First-principles data

1. partially F-substituted Si(100)-(2×1):H (one H per dimer atom, 0.8 H nm⁻² exchanged for F), reaction H(surface) + 1/2 F2(g) → F(surface) + 1/2 H2(g), A = 1.18 nm² per surface cell: r2SCAN+rVV10 (remark: this method missed its lab check on metals) average reaction energy from zero to this coverage -3.84 eV
2. F/TiN(100) with 11.2 F atoms nm⁻² adsorbed on the originally clean surface, reaction F(g) → F(surface), A = 0.71 nm² per surface cell: r2SCAN+rVV10 (remark: not checked against measurements; the slab may be too thin) average reaction energy from zero to this coverage -5.18 eV
3. Si0.5Ge0.5(100)-2×1 with one H per dimer atom, post-replacement of 0.8 H/nm² with Cl, reaction H(surface) + HCl(g) → Cl(surface) + H2(g), A = 1.23 nm² per surface cell: r2SCAN+rVV10 (remark: this method missed its lab check on metals; one random arrangement of the alloy) average reaction energy from zero to this coverage -0.87 eV
4. initially bare Cu(110), after adsorbing 8.4 I per nm², reaction 1/2 I2(g) → I(surface), 0.72 nm² cell: RPBE//r2SCAN+rVV10 (remark: r2SCAN+rVV10 missed its lab check; a rebuilt layer, which a real surface needn't reach) average reaction energy from zero to this coverage -0.84 eV, average reaction energy from 5.6 per nm² to this coverage 0.13 eV